DFT results

low quartz (SiO₂), S dopant on an O site adjacent to an interstitial Na atom (S_O–Naᵢ), charge -1, atom: S with 1 Si at 1.99 Å and 1 Na at 2.54 Å, part of the defect | HSE06 ΔSCF on r²SCAN geometries (remark: such values missed their lab check, which had only other elements) | S 2p core-level shift with respect to S_O in the 0 charge state -2.88 eV
monoclinic HfO₂ in P2₁/c, S dopant on an O site adjacent to the O vacancy (S_O–V_O), charge 0, on the O site with 3 Hf at 2.04 to 2.14 Å, atom: S with 5 Hf at 2.36 to 3.21 Å and 7 O at 2.68 to 2.96 Å, part of the defect | r²SCAN ΔSCF (remark: such values missed their lab check, which had only other elements) | S 2p core-level shift with respect to S_O in the 0 charge state 0.09 eV | S 2p BE shift due to initial-state effects, relative to the S-on-O defect at q = 0 0.19 eV | core-hole screening contribution to the S 2p binding-energy shift with respect to substitutional S_O with charge 0 -0.10 eV
2H-WS2 in P63/mmc, C on S's site, 2H polytype, at the measured lattice, charge -2, atom: S with 3 W at 2.42 to 2.43 Å and 1 C at 2.80 Å, 2.8 Å from the defect | HSE06 ΔSCF on r²SCAN geometries (remark: such values missed their lab check, which had only other elements) | ΔBE(S 2p) vs. defect-free bulk -1.30 eV
2H-MoS₂ in P6₃/mmc, C dopant on a S site adjacent to an interstitial H atom (C_S–Hᵢ), 2H polytype, at the measured lattice, charge -1, atom: S with 3 Mo at 2.40 Å and 1 C at 2.75 Å, 2.8 Å from the defect | HSE06 ΔSCF on r²SCAN geometries (remark: such values missed their lab check, which had only other elements) | ΔBE(S 2p) vs. defect-free bulk -0.54 eV
diamond cubic Si in Fd-3m, As on Si's site next to S on Si's site, charge +1, atom: S with 3 Si at 2.27 to 2.28 Å, part of the defect | PBEsol ΔSCF on r²SCAN geometries (remark: such values missed their lab check, which had only other elements; one k-point can split like atoms by about 0.3 eV; less sure, as charge may have moved towards the hole) | S 2p core-level shift with respect to S_Si in the 0 charge state 0.18 eV